Computed values

- PtNi2Cu5 (100) [I4/mmm, No. 139], 3.6 Å slab: DFT-LDA work function φ 5.21 eV
- PdAuAl4 (101) [P4/mmm, No. 123], 3.4 Å slab: optB88-vdW (remark: doubtful) work function φ 4.40 eV
- Sc2AsSe (11-20) [R-3m, No. 166], 9.5 Å slab: r²SCAN+SOC work function φ 3.32 eV
- HfZrCoSi2 (100) [I-4m2, No. 119], 3.8 Å slab: DFT (r2SCAN) (remark: doubtful) work function φ 3.60 eV
- LaNi2Zn5, (010)-oriented film, thickness: approx. 7 Å, indexing: ordered cell, substitution: Mg for outermost Zn: SCAN+rVV10 work function φ 3.31 eV
- Hf2ZrNbN4 (100) [I-4m2, No. 119], 9.0 Å slab: DFT (r2SCAN) work function φ 2.31 eV
- MnIr2Ni6 [P-1], (001) surface, 16.2 Å film: DFT (PBEsol) (remark: not the ground state) work function φ 4.67 eV
- TiNbWAl (110) [P4mm, No. 99], 11.5 Å slab: hybrid DFT (HSE06) work function φ 4.70 eV
- Y2ZnSn [P21/m], (010) surface, 8.4 Å film: DFT (r2SCAN) work function φ 3.24 eV
- HfZr2Rh3 [Immm], (010) surface, 8.7 Å film: hybrid DFT (HSE06) work function φ 4.11 eV
- Ca5Zn4Ga (101) [P4/mmm, No. 123], 7.1 Å slab: DFT (r2SCAN) work function φ 3.12 eV
- SbTeBr [P3m1, No. 156], 2D slab, 3L: rVV10 (remark: doubtful) work function φ 6.49 eV